Task: estimate the HSE06 on r2SCAN geometries result for Cr on Ga's site at the As core of the 90° Shockley partial in cubic gallium arsenide (GaAs) (space group F-43m, cubic) (Burgers vector 1/6⟨112⟩, line along ⟨110⟩, glide plane (111), core structure: glide set, with the double-period reconstruction, one defect per 16.0 Å of line) (remark: the same calculation in r2SCAN missed its lab check in Si; includes the potential of a charged line, which depends on the cell).
Answer: defect–dislocation interaction energy at defect charge q = -1, with attraction counted as positive 1.31 eV

Task: estimate the ωB97M-V//r2SCAN+rVV10 result for the etch step (*O)3SiF + HF(g) → (*O)2SiF2 + *OH (HF breaking the Si-O back bond) on amorphous SiO2 surface bearing 4.1 OH per square nanometre (four-coordinate silicon site, initial bond distances 1.59 Å to fluorine and 1.60, 1.63 and 1.63 Å to oxygen, 1.45 nm² cell) (remark: r2SCAN+rVV10 missed its lab check on barriers; one patch of a glass that a learned potential made; one site of one small amorphous model; the reference surface relaxed to a lower form; the surface is metastable, as it has a lower form).
Answer: activation barrier relative to the adsorbed state 1.22 eV, energy of the transition state relative to the isolated reactants 0.72 eV and reverse activation barrier, E_a,rev 1.78 eV

Task: estimate the B3LYP-D4/C-PCM result for the first transition state in the aqueous oxidation of the Si-Ge bond of Si(SiH3)2(OH)-GeH3 (a cluster model of SiGe) by H2O2 (3 further explicit waters, etchant at 1 mol/L, multistep oxidation; at this point: Si-O forms and H transfer).
Answer: Si–Ge distance to the leaving group 2.518 Å, unsigned wavenumber of the imaginary mode 412 1/cm, Si-O distance (forming bond) 2.005 Å and angle between the forming bond and the leaving-group bond 174 deg

Q: What does r2SCAN give for Pt incorporated on the Si sublattice (Pt_Si) in sinoite (disilicon dinitride oxide)?
A: The d_min(Pt–N), q = -1 is 1.99 Å, the Δr(Pt) from the lattice site, q = -1 is 0.45 Å, the d_min(Pt–N), q = -3 is 2.04 Å, the Δr(Pt) from the lattice site, q = -3 is 0.73 Å, the d_min(Pt–O), q = -4 is 2.06 Å and the Δr(Pt) from the lattice site, q = -4 is 0.83 Å.

Task: estimate the r2SCAN+rVV10 result for a Cl atom (in Cl4W; bonded to W, and to 2 Ru of the surface) of reacted WCl6 (split into Cl4W (on Al and Ru) and 2 × Cl (on Al and Ru)) on clean (110) surface of RuAl (θ = 1.00 nm⁻²) (remark: other products may be lower).
Answer: Cl–W bond length 2.67 Å, length of the shortest bond from chlorine to surface ruthenium 2.52 Å, d_max(Cl–Ru) to the surface 2.68 Å and height relative to the topmost heavy atom of the surface before adsorption 2.3 Å

Q: What does r2SCAN+rVV10 give for the initially bare monoclinic HfO2 (-111) surface at a HF coverage of 1.5 nm⁻² (surface unit cell of 1.31 nm²) (remark: from a provisional projection)?
A: The average O-Hf back-bond ICOHP before surface modification (bonds that stay intact, surface O that receives 1 added H) is -7.00 eV and the final-state average ICOHP of the unbroken back bonds to Hf of surface O atoms having 1 added H neighbours is -4.23 eV.

Q: What does HSE06 on r2SCAN geometries give for an O atom (bonded to 3 Ga at 1.82 to 1.90 Å) in amorphous InGaZnO4 of low density (5.24 g/cm³) (defect-free, quenched sample 6) (remark: such values missed their lab check; a learned potential made the glass)?
A: The ¹⁷O C_Q is 5.64 MHz.

Q: What does a mean-field microkinetic model on RPBE//rev-vdW-DF2 (worse than guessing on published processes) give for thermal ALD Ru on Ru(0001), pulse sequence Ru(PF3)5 → O3 → H2 (doses: 10 Pa for 2 s then 100 Pa for 10 s then 100 Pa for 10 s, with 5 s purges) (remark: this model missed its lab check; no growth of Ru; that may be false, as this functional puts deposition too far uphill)?
A: The net areal density of Ru atoms added per cycle at 200 °C is 0.00 atoms/nm² and the net areal density of Ru atoms added per cycle at 300 °C is 0.00 atoms/nm².

Q: What does ωB97M-V/SMD//B3LYP-D4 with no outer waters and a literature proton hydration energy give for Sn(OH)4(H2O)2(aq) + H⁺ + HSO4⁻ = Sn(SO4)(OH)2(H2O)3(aq) + H2O (ligand, in any protonation state: sulfate) (remark: not checked against measurements, and ωB97M-V/SMD's mean absolute error on binding constants is 8.1 log units)?
A: The common logarithm of the reaction equilibrium constant at 25 °C is 2.6 and the standard Gibbs energy of reaction (Δ_rG°) at 25 °C is -14.7 kJ mol⁻¹.

Task: estimate the r2SCAN result for an O atom (bonded to 4 In; 2.93 Å from the defect) at an O vacancy holding two H (charge 0; as two H on metals; the missing O was bonded to 3 In; nearest metals In at 2.0 Å, In at 2.4 Å, In at 2.5 Å, In at 2.6 Å and In at 3.1 Å) in amorphous In-Ga-Zn oxide (In:Ga:Zn = 5:1:6) (remark: such values missed their lab check; a learned potential made the glass; includes a lasting rearrangement of the glass; the sign means little, as η is near 1).
Answer: ¹⁷O C_Q 1.77 MHz and quadrupole asymmetry parameter η 0.93

Q: What does HSE06 + Boltzmann transport with a constant mean free path give for CsCl-type ScPd (r2SCAN-optimized geometry) (remark: the same calculation in r2SCAN missed its lab check)?
A: The apparent Hall density at T = 295 K based on the magnitude of the average R_H is 15.5 ×10²² cm⁻³ and the Hall mobility per nm of mean free path at 295 K is 0.515 cm²/(V s).

Task: estimate the r2SCAN+rVV10 result for a free-standing (010) film of 6 cation layers cut from polar orthorhombic (Pca21) ZrO2 (polar axis c, with 3 H2O taken up on each face per 27 Å² cell) (remark: not checked against measurements).
Answer: average Bader charge of surface H2O not bonded to any cation 0.00 e

Q: What does scalar-relativistic r2SCAN give for a pair of neutral Ca and In atoms in vacuum (lowest-lying state found, unrestricted orbitals)?
A: The number of unpaired electrons (n_α − n_β) at r = 0.6 Å is 3, the number of unpaired electrons (n_α − n_β) at r = 0.7 Å is 3, the number of unpaired electrons (n_α − n_β) at r = 0.8 Å is 3, the number of unpaired electrons (n_α − n_β) at r = 0.9 Å is 3, the number of unpaired electrons (n_α − n_β) at r = 1 Å is 3 and the number of unpaired electrons (n_α − n_β) at r = 1.1 Å is 3.

Task: estimate the r2SCAN+rVV10//rev-vdW-DF2 result for the reaction Al(acac)(CH3)2* → Al(acac)(CH3)* + CH3* on Mo(321) (acac: acetylacetonate) (remark: this method puts whole depositions too far uphill).
Answer: reaction energy relative to isolated adsorbed species, without coadsorbate interactions -0.49 eV

Q: What does a collision-limit estimate on PBE0-D3(BJ) with Lindemann falloff give for the gas-phase reaction BH3 → BH2 + H (remark: not checked against measurements)?
A: The common logarithm of an upper bound to k in s⁻¹ at 300 °C, N2 bath gas at 100 Pa is -27.0.

Task: estimate the r2SCAN+rVV10 result for MeCHO adsorbed on bare α-MoO3(010) (molecular adsorbate, areal density 0.77 nm⁻²) (remark: at best metastable, as a reacted form is lower in r2SCAN+rVV10).
Answer: net atoms-in-molecules (Bader) charge on the adsorbate 0.04 e and VL shift upon adsorption -0.83 eV